DFT results

With r2SCAN, we obtain for Cu2PtSc3O6 (P-3m1) a shear modulus of 52 GPa and a Young's modulus of 140 GPa.
Calculations on Ga6GeAs4TeSe4 (P1) with r2SCAN yield a shear modulus of 31 GPa and a Young's modulus of 77 GPa.
With r2SCAN, we obtain for ZrNb7 (Im-3m) a shear modulus of 24 GPa and a Young's modulus of 67 GPa.
With r2SCAN, we obtain for Ca4AuTe3 (Pm-3m) a shear modulus of 12 GPa and a Young's modulus of 34 GPa.
With r²SCAN+U, we obtain for Ni2O3 (P2_1/m) a shear modulus of 66 GPa and a Young's modulus of 169 GPa.
Calculations on ordered In0.5Al0.5N (Pna2_1) with r2SCAN yield a shear modulus of 90 GPa and a Young's modulus of 230 GPa.
Calculations on Ta2ReAu3 (P4/nmm) with r2SCAN yield a shear modulus of 68 GPa and a Young's modulus of 186 GPa.
Calculations on Al4GeSiTe2 (I-4) with r²SCAN+rVV10 yield a shear modulus of 33 GPa and a Young's modulus of 83 GPa.
With r²SCAN+rVV10, we obtain for AgInSnSe4 (I-4) a shear modulus of 13 GPa and a Young's modulus of 34 GPa.
With r²SCAN+rVV10, we obtain for ScTa2S6 (P-31m) a shear modulus of 30 GPa and a Young's modulus of 73 GPa.
With r2SCAN, we obtain for Mg4NiPt (I422) a shear modulus of 35 GPa and a Young's modulus of 90 GPa.
Calculations on Mo2O3 (P6_322) with r²SCAN+U yield a shear modulus of 80 GPa and a Young's modulus of 209 GPa.
With r²SCAN+rVV10, we obtain for PdBi3 (Pnma) a shear modulus of 14 GPa and a Young's modulus of 39 GPa.
Calculations on V2MoTc (Fm-3m) with r2SCAN yield a shear modulus of 108 GPa and a Young's modulus of 283 GPa.
Calculations on double perovskite Ca2FeOsO6 with r²SCAN+U yield a shear modulus of 85 GPa and a Young's modulus of 220 GPa.
With r²SCAN+rVV10, we obtain for Ge2Te3 (R-3m) a shear modulus of 8 GPa and a Young's modulus of 21 GPa.
Calculations on PbCuOTe (P4/nmm) with r2SCAN yield a shear modulus of 17 GPa and a Young's modulus of 41 GPa.
Calculations on In4Te2S (R-3m) with r²SCAN+rVV10 yield a shear modulus of 17 GPa and a Young's modulus of 44 GPa.
With r²SCAN+U, we obtain for PtHfTiO6 (P312) a shear modulus of 95 GPa and a Young's modulus of 251 GPa.
With r²SCAN+U, we obtain for zircon-type BiVO4 a shear modulus of 38 GPa and a Young's modulus of 103 GPa.
With r²SCAN+rVV10, we obtain for Ni2Zr3S6 (R3c) a shear modulus of 51 GPa and a Young's modulus of 130 GPa.
Calculations on Ni2FeO4 (Imma) with r2SCAN yield a shear modulus of 65 GPa and a Young's modulus of 176 GPa.
Calculations on Tl2AlTa2VO10 (Pna2_1) with r2SCAN yield a shear modulus of 37 GPa and a Young's modulus of 92 GPa.
Calculations on cristobalite-type BPO4 (I-4) with r2SCAN yield a shear modulus of 66 GPa and a Young's modulus of 148 GPa.